T-phase (P42/nmc) ZrO<sub>2</sub> (110) film with 6 layers of metal ions and vacuum on both sides, orientation given for a 3.6 × 3.6 × 5.2 Å bulk cell, each surface carrying 1 adsorbed H<sub>2</sub>O per 26 Å²
functional: PBEsol on r2SCAN+rVV10 geometries
remark: not checked against measurements
total energy of the corresponding bulk phase relative to the bulk m-phase (P21/c): 78.7 meV per cation

In-Ga-Zn oxide (amorphous, 1:2:1 metal atomic ratio), Ga atom (bonded to 5 O; 2.60 Å from the defect) at interstitial H (charge -1; as a hydroxyl; nearest metals In at 2.6 Å, Ga at 2.6 Å, In at 2.6 Å, Ga at 2.9 Å and Ga at 3.3 Å)
functional: LAK on r2SCAN geometries
remark: such values missed their lab check; a learned potential made the glass; metals trap two of the electrons, and in HSE06 such forms are almost never as stable as charge +1; includes a lasting rearrangement of the glass
quadrupole interaction constant C_Q of the ⁷¹Ga nucleus: -12.1 MHz

gaseous CuCl, name: copper monochloride
functional: binary-encounter-Bethe (BEB) theory on Hartree-Fock orbitals with an ωB97M-V threshold
remark: not checked against measurements; Hartree-Fock's electronic state may differ from DFT's
ionization rate constant K<sub>iz</sub> for Maxwellian electrons at T<sub>e</sub> = 2 eV: 2.5e-16 m³/s
ionization rate constant K<sub>iz</sub> for Maxwellian electrons at T<sub>e</sub> = 3 eV: 1.8e-15 m³/s
ionization rate constant K<sub>iz</sub> for Maxwellian electrons at T<sub>e</sub> = 5 eV: 1.1e-14 m³/s
ionization rate constant K<sub>iz</sub> for Maxwellian electrons at T<sub>e</sub> = 10 eV: 5e-14 m³/s

supported Rh_3 cluster on bare c-TaN(100) with a distorted substrate, best structure from the search, no reaction with the substrate
functional: r2SCAN+rVV10
remark: this method missed its lab check; the slab's magnetism may be an artefact; a soft, vacancy-free slab, unlike the real crystal
energy gain per atom on clustering of isolated adatoms (positive if clustering is favorable): 0.18 eV
energy required to detach a single atom from the cluster onto the bare surface as an isolated adatom: 0.23 eV
energy per atom relative to the bulk metal: 1.13 eV
average binding energy per atom of the supported cluster, free-atom reference (positive = bound): 4.66 eV

SiI<sub>4</sub> adsorbed on the Si-terminated Mo<sub>3</sub>Si(110) surface
functional: optB88-vdW//rev-vdW-DF2
remark: the same calculation in rev-vdW-DF2 missed its lab check on binding energies; some starts fell apart, so it may be short-lived
harmonic-oscillator adsorption free energy at 10 Pa, 200 °C: -1.21 eV
harmonic-oscillator adsorption free energy at 10 Pa, 300 °C: -0.94 eV
harmonic-oscillator adsorption free energy at 10 Pa, 400 °C: -0.68 eV

reaction step from MoO<sub>2</sub>F<sub>2</sub>* and Si(CH<sub>3</sub>)<sub>3</sub>* to MoO<sub>2</sub>F* and SiF(CH<sub>3</sub>)<sub>3</sub>* on the Mo(110) facet
functional: harmonic transition-state theory on r2SCAN+rVV10//rev-vdW-DF2
remark: the same calculation in rev-vdW-DF2 missed its lab check on barriers; a lower minimum lies just before the saddle; only an estimate, as no saddle converged; further bonds break past the saddle
log10 k<sub>fwd</sub> (s⁻¹ per site, unit coverages) at 200 °C: -1.5
log10 k<sub>fwd</sub> (s⁻¹ per site, unit coverages) at 300 °C: 1.2
log10 k<sub>fwd</sub> (s⁻¹ per site, unit coverages) at 400 °C: 3.0

the gas-phase dissociative electron attachment e⁻ + SnMeEt → SnEt + CH3⁻
functional: CCSD(T)//ωB97X-D3(BJ)
remark: not checked against measurements
E<sub>th</sub> (thermochemical, 0 K): 2.32 eV

product complex for MoCl<sub>5</sub> + Si(NH<sub>2</sub>)<sub>4</sub> → Mo(NH<sub>2</sub>)Cl<sub>4</sub> + SiCl(NH<sub>2</sub>)<sub>3</sub> in the gas phase, doublet; second reactant: a molecular model of an amino group; surface modeled: silicon nitride
functional: PBE0-D3(BJ)//ωB97X-D3(BJ)
remark: not checked against measurements
enthalpy relative to the separated reactants at 298 K: -139.4 kJ/mol

TiSi<sub>2</sub>(001) (Strukturbericht C54, clean surface), surface Ti atom (bonded to H and 8 Si, and to C and Pt of the adsorbate; level with the adsorbate-free surface's top heavy atom) beside reacted Pt(MeCp)Me3 (split into C3H9Pt (on Si and Ti) and C6H7 (on Ti)), surface coverage 0.64 nm⁻²
functional: r2SCAN+rVV10
remark: the thin slab distorts; the surface is metastable, as it has a lower form; other products may be lower
Ti–H bond length: 2.00 angstrom
min. Ti-Si bond distance: 2.56 angstrom
longest Ti-Si bond distance: 2.96 angstrom
Ti–C bond length to the adsorbate: 2.34 angstrom
Ti–Pt bond length to the adsorbate: 2.94 angstrom

gaseous GaHMe⁺, singlet, cation of: hydrido(methyl)gallium
functional: ωB97X-D3(BJ)
Hirshfeld charge of the gallium atom: 0.92 e
Hirshfeld net atomic charge of the lone H substituent at the central Ga: -0.01 e
q<sub>Hirshfeld</sub>(CH₃): 0.09 e

In-Ga-Zn oxide (amorphous, 2:2:1 metal atomic ratio), Ga atom (bonded to 5 O at 1.87 to 1.96 Å), non-defective cell, melt-quench realization 1
functional: DFT (r2SCAN)
remark: such values missed their lab check; a learned potential made the glass
quadrupole interaction constant C_Q of the ⁷¹Ga nucleus: 19.9 MHz
EFG asymmetry parameter η: 0.53

second transition state in the aqueous cleavage of the Si-O bond of Si(OH)2-O in the ring Si(OH)2O(SiH2O)4 (a cluster model of SiO2) by HF with H3O⁺, 3 further explicit waters, etchant at 1 mol/L, its parts already together, associative path; at this point: H transfer
functional: B3LYP-D4/C-PCM
Si-O bond distance (bond to the leaving group): 1.781 angstrom
magnitude of the unstable-mode frequency: 415 1/cm

the aqueous cleavage of the Si-O bond of Si(OSiH3)2Cl-OSiH3 (a cluster model of SiO2) by F⁻, 3 further explicit waters, etchant at 1 mol/L, associative path
functional: ωB97M-V/SMD//B3LYP-D4
remark: this method missed its lab check; a lower path may exist
gas-phase electronic component of the free-energy barrier at 25 °C: 76.2 kJ/mol
continuum solvation contribution to ΔG‡ at 25 °C: 15.0 kJ/mol
zero-point energy contribution to the Gibbs free energy of activation at 25 °C: -2.9 kJ/mol
thermal enthalpy component of the free energy barrier at 25 °C: -3.7 kJ/mol
contribution of the entropy of activation to ΔG‡ at 25 °C (−TΔS‡): 6.9 kJ/mol

Ru (0001), bare, reaction HfCl4 → HfCl3* + Cl* at a full inhibitor layer of isopropanol (bound by iPrOH → C3H7O* + ½ H2; 3.8 per nm²), surface cell area 1.57 nm², p = 10 Pa
functional: transition-state theory on optB88-vdW//r2SCAN+rVV10
remark: not checked against measurements; from a constrained structure, not a true saddle; the inhibitors move aside, over an unknown barrier; the top may be a constrained point on the way into the layer; with estimated vibrations
log10(r<sub>net</sub> / s⁻¹) per site at 150 °C, competing reactions neglected: 0.4
log10(r<sub>net</sub> / s⁻¹) per site at 250 °C, competing reactions neglected: -0.2
log10(r<sub>net</sub> / s⁻¹) per site at 350 °C, competing reactions neglected: -2.2

monoclinic hafnium(IV) oxide (space group P2<sub>1</sub>/c), migration of the Si<sub>Hf</sub>–V<sub>Hf</sub> pair, path: the lowest for long-range travel along one line, charge -4
functional: hybrid DFT (HSE06)
remark: a rival form or path lies close; not checked against measurements
ΔV<sub>m</sub> (> 0 if the migration barrier rises under compression): -11.3 Å³
biaxial strain sensitivity of the activation energy for migration, (001) plane, tension positive: 132 meV/%
change in migration barrier per unit tensile strain, uniaxial stress along [100]: -27 meV/%

In-Ga-Zn oxide (amorphous, 5:1:3 metal atomic ratio), Zn atom (bonded to 4 O; 3.66 Å from the defect) at an O vacancy (charge 0; the missing O was bonded to 3 In and 1 Ga; nearest metals In at 2.0 Å, In at 2.1 Å, In at 2.3 Å, Ga at 2.6 Å and In at 3.5 Å)
functional: HSE06 on r2SCAN geometries
remark: such values missed their lab check; a learned potential made the glass; it may ionize in a larger cell
QCC C_Q for Zn-67: -22.8 MHz